DFT results

Q: What does DFT-PBE give for La2TaAsO8 (No. 8) ((001)-plane biaxial strain: -3%, cell clamped out of plane)?
A: The energy relative to the unstrained cell is 22.88 meV/atom and the mean in-plane stress, positive in tension is -9.879 GPa.